Simulation summary

According to r²SCAN, Tl2Te3O7 (P-1) has a density of 6.77 g/cm³, an energy above competing phases of -1 meV/atom and a cohesive energy of 3.61 eV/atom. According to r²SCANh, Zn16AsSe15 (Cm) has a density of 5.27 g/cm³ and an energy above competing phases of 44 meV/atom. At the r²SCAN level, Mn$_5$Co$_4$Al$_9$ (#12) shows a density of 5.53 g/cm³, a cohesive energy of 4.13 eV/atom and a states at Fermi level of 0.347 per eV per atom. At the HSE06 level, SrGaP (#63) shows a density of 4.22 g/cm³ and an energy above competing phases of 58 meV/atom. According to r²SCAN, Ti$_2$VPd (#123) has a density of 6.84 g/cm³, an energy above competing phases of 0 meV/atom, a cohesive energy of 4.88 eV/atom and a states at Fermi level of 0.84 per eV per atom. According to r²SCAN, Hf$_3$Ta$_2$Al$_3$ (#193) (non-spin-polarized) has a density of 10.82 g/cm³, a cohesive energy of 6.10 eV/atom and a states at Fermi level of 0.438 per eV per atom. At the r²SCAN+rVV10 level, LaPt$_4$Ga$_6$ (#187) shows a density of 11.82 g/cm³, an energy above competing phases of 4 meV/atom, a cohesive energy of 5.10 eV/atom and a states at Fermi level of 0.37 per eV per atom. At the r²SCAN level, Ti$_4$VSi$_3$ (#140) shows a density of 4.63 g/cm³, an energy above competing phases of 20 meV/atom, a cohesive energy of 5.46 eV/atom and a states at Fermi level of 0.66 per eV per atom.